Simulation summary

1. orthorhombic Hf₂TiO₆ (space group Immm): DFT (PBE) min. optical phonon freq. at Γ (imag. as negative) -192.6 cm-1, average high-frequency dielectric constant 6.801, static refractive index n(0) averaged over directions 2.608
2. trigonal CdHg₃S₃Te (space group P3m1): DFT (r2SCAN) min. optical phonon freq. at Γ (imag. as negative) 11.02 cm-1
3. Li2CuSb (space group F-43m): DFT (PBEsol) min. optical phonon freq. at Γ (imag. as negative) 130.9 cm-1
4. wurtzite AlSb, -1.5% biaxial strain in the (10-10) plane: DFT-LDA min. optical phonon freq. at Γ (imag. as negative) 44.04 cm-1
5. cinnabar-type HgSe, on the lattice of HgS: PET-OMat-S+D3(BJ) (machine-learned potential) min. optical phonon freq. at Γ (imag. as negative) 36.13 cm-1
6. cubic CaTlBi (space group F4̄3m): PET-MAD-S 1.6 (machine-learned potential) min. optical phonon freq. at Γ (imag. as negative) 60.63 cm-1
7. Ag2CO3 (space group P21/m): PET-OMAD-S+D3(BJ) (machine-learned potential) min. optical phonon freq. at Γ (imag. as negative) 16.80 cm-1
8. orthorhombic Ge₇C (space group Pmn2₁): PET-OMAD-S (machine-learned potential) min. optical phonon freq. at Γ (imag. as negative) 41.74 cm-1